{"compound": "Sr8Ni4O15", "space_group": "C2/m", "method": "r²SCAN", "occupied O p-band center [eV]": -2.00}